Q: What does PBEsol give for the band of the O-H stretch of OH bonded to Si (2 modes per cell) at the reacting site after the step Ga-O-H* + HfCl4 → Ga-O-HfCl3* + HCl (earlier: GaMe3 binds at O-H and loses Me as CH4, then H2O replaces the grafted group's Me with OH, releasing CH4 (twice)) on (101)-oriented alpha-cristobalite SiO2 with 4.9 Q3 Si-OH surface sites per nm² (computational cell 1.6 nm² in area) (remark: not checked against measurements; another conformer than in r2SCAN+rVV10; the product may have lower forms; rough, from few k-points)?
A: The IR intensity per cell summed over both in-plane directions is 630 km/mol.